Computed values

amorphous In-Ga-Zn-O (In:Ga:Zn = 2:3:1), Ga atom (neighbours O at 1.84, 1.84, 1.86 and 1.87 Å; nearest metal Ga at 2.91 Å; 2.25 Å from the defect) at an O vacancy (charge +2; the missing O was bonded to 1 In and 2 Ga; nearest metals Ga at 2.2 Å, In at 2.3 Å, Ga at 2.4 Å, Ga at 3.4 Å and Zn at 3.5 Å) / HSE06 ΔSCF on r²SCAN geometries (remark: not checked against measurements; a learned potential made the glass; without the cell's charged background, about 0.2 eV higher per unit of positive charge) / core-level Ga 2p binding-energy shift (relative to its element's mean in the defect-free film): 0.35 eV
4-atom Cu cluster on bare Si0.5Ge0.5(100), with buckled dimers (p(2×2)), lowest flat-lying form / r²SCAN+rVV10 / shortest Cu-Cu distance within the cluster: 2.37 Å / shortest distance to a surface Si atom: 2.37 Å / net Bader charge on the cluster: 0.29 e / net Hirshfeld spin moment on the cluster: 0.0 μB / adhesion energy against the free cluster frozen in this shape (positive if bound): 7.55 eV